Calculated properties

TaSi (space group Pnma) (under uniaxial strain of +1% in the [001] direction, other dimensions fixed) was studied in r2SCAN+SOC, where its calculated VBM–CBM gap equals 0.00 eV.